Task: estimate the r2SCAN+U result for CuCoInO$_{4}$ (P4$_{1}$22).
Answer: magnetic moment per atom 0.0 μB/atom

Q: What does r2SCAN+rVV10 give for TiCoZnSb$_{2}$ (Pm)?
A: The V/N is 20 Å³ per atom.

Task: estimate the r²SCAN result for the CdZnSb$_{2}$(1 1 -4) surface (P2$_{1}$/m).
Answer: surface energy 0.3 J/m^2

Task: estimate the r²SCAN result for Sn$_{2}$GeSi (P2$_{1}$/m).
Answer: volumetric mass density 4.90 g cm⁻³, E$_{hull}$ (compound itself excluded from the hull) 35 meV/atom, crystal binding energy relative to isolated atoms 3.73 eV per atom and DOS at the Fermi level 0.00 per eV per atom

Task: estimate the r2SCAN+rVV10 result for Hg$_{2}$Zn$_{3}$Te$_{5}$ (C2).
Answer: ΔE$_{f}$ -0.4 eV per atom

Q: What does r2SCAN+rVV10 give for Te2S3 (P3221)?
A: The magnetic moment per atom is 0.0 μB/atom.

Q: What does r²SCAN give for YS$_{2}$ (P2$_{1}$/c)?
A: The ΔE$_{f}$ is -2.0 eV per atom.

Q: What does r2SCAN+rVV10 give for V$_{3}$Se$_{5}$ (C2/m)?
A: The ΔE$_{f}$ is -0.9 eV per atom.

Q: What does r²SCAN give for Fe$_{7}$Co$_{8}$Sn (I4/mmm)?
A: The volumetric mass density is 8.55 g cm⁻³, the E$_{hull}$ (compound itself excluded from the hull) is 27 meV/atom, the crystal binding energy relative to isolated atoms is 4.77 eV per atom and the DOS at the Fermi level is 0.30 per eV per atom.

Task: estimate the r²SCAN result for the (1 1 0) facet of NaTcO(AsO$_{4}$) (C2/c).
Answer: surface energy 0.5 J/m^2

Task: estimate the r2SCAN+U result for pseudobrookite Fe$_{2}$TiO$_{5}$.
Answer: ΔE$_{f}$ -2.3 eV per atom
Measurements on Fe2TiO5 (Cmcm) find a formation enthalpy of -1753.5 kJ/mol (pseudobrookite, 298 K).

Task: estimate the r²SCAN result for LaTiRuO$_{6}$ (P312) (bands: r2scan).
Answer: energy width W of the d bands nearest the Fermi level 0.83 eV, dominant hopping parameter t for the frontier d bands 0.090 eV and energy spread of the frontier d-orbital levels 0.04 eV

Q: What does r2SCAN+rVV10 give for CuHfSnO5 (P21/c)?
A: The V/N is 11 Å³ per atom.

Task: estimate the r2SCAN+rVV10 result for ZnScInSe$_{4}$ (P2$_{1}$/c).
Answer: ΔE$_{f}$ -1.2 eV per atom

Q: What does r²SCAN give for HfRu$_{5}$Cu$_{2}$ (P1) (remark: the magnetic order is undecided)?
A: The magnetic moment per atom is 0.0 μB/atom.

Q: What does r²SCAN give for TlGeSe$_{3}$ (Cc)?
A: The volumetric mass density is 5.66 g cm⁻³, the E$_{hull}$ (compound itself excluded from the hull) is 5 meV/atom and the crystal binding energy relative to isolated atoms is 3.08 eV per atom.

Q: What does r²SCAN give for Zr$_{5}$Al$_{3}$C$_{2}$ (Cmcm) (treated as non-magnetic)?
A: The volumetric mass density is 5.39 g cm⁻³, the crystal binding energy relative to isolated atoms is 6.15 eV per atom and the DOS at the Fermi level is 0.315 per eV per atom.

Task: estimate the r2SCAN+rVV10 result for WAl$_{2}$As$_{4}$ (P1).
Answer: volumetric mass density 6.23 g cm⁻³, E$_{hull}$ (compound itself excluded from the hull) 105 meV/atom, crystal binding energy relative to isolated atoms 4.30 eV per atom and DOS at the Fermi level 0.14 per eV per atom

Q: What does r²SCAN give for MgHfVN$_{3}$ (C2/m)?
A: The maximum on-site magnetic moment is 1.28 μ_B, the volume magnetization μ$_{0M}$ is 0.00 T and the magnitude of the spin polarisation of the Fermi-level density of states is 0.00 %.

Task: estimate the r²SCAN result for the (001) surface of MnPd4H (P4/mmm).
Answer: surface energy 1.4 J/m^2

Task: estimate the r²SCAN result for Zr3C (P3m1).
Answer: volumetric mass density 6.24 g cm⁻³, E$_{hull}$ (compound itself excluded from the hull) 17 meV/atom and DOS at the Fermi level 0.43 per eV per atom

Task: estimate the r²SCAN result for SrSnC (Cmcm).
Answer: calculated E$_{gap}$ 0.0 eV

Q: What does r²SCAN give for the LuCoC(1 0 0) surface (P2$_{1}$/c) (treated as non-magnetic)?
A: The work function φ is 2.5 eV.

Task: estimate the r2SCAN+rVV10 result for NiSc2Se5 (P1).
Answer: volumetric mass density 4.92 g cm⁻³, E$_{hull}$ (compound itself excluded from the hull) 115 meV/atom and crystal binding energy relative to isolated atoms 4.61 eV per atom

Q: What does r²SCAN give for the Cs$_{3}$SI(1 0 1) surface (Pnma)?
A: The surface energy is 0.1 J/m^2.

Q: What does r2SCANh give for YNiO3 (P21/c)?
A: The maximum on-site magnetic moment is 1.54 μ_B, the volume magnetization μ$_{0M}$ is 0.22 T and the energy by which FM order is favored over the best competing order is 8 meV per magnetic atom.
In the lab, it shows an ordered moment of 1.4 μB (monoclinic perovskite, for Ni, Ni2+ site of charge-disproportionated structure).

Q: What does r²SCAN give for Ge3SiO8 (P3221)?
A: The bulk modulus K is 43 GPa.

Task: estimate the r²SCAN result for CuGa$_{2}$Si$_{2}$N$_{5}$ (Cmc2$_{1}$).
Answer: V/N 10 Å³ per atom

Task: estimate the HSE result for ZnO (F-43m).
Answer: calculated E$_{gap}$ 2.4 eV
As measured, it has a band gap of 3.27 eV (zinc blende).

Q: What does r²SCAN give for Y2Mg2RhIr4Zn3 (Pm)?
A: The ΔE$_{f}$ is -0.6 eV per atom.

Q: What does r²SCAN give for La$_{2}$Sn$_{2}$Te (I4/mmm)?
A: The magnetic moment per atom is 0.0 μB/atom.

Task: estimate the r²SCAN result for AgTaS$_{3}$ (P3$_{1}$).
Answer: volumetric mass density 5.89 g cm⁻³, E$_{hull}$ (compound itself excluded from the hull) -10 meV/atom and crystal binding energy relative to isolated atoms 4.72 eV per atom
When AgTaS3 (phase not stated) is measured, the density is 6.82 g/cm³ (orthorhombic, layered).